HSE06 predicts that Cs2F4O2Ru in C2/m, monoclinic has a calculated electronic band gap of 3.10 eV.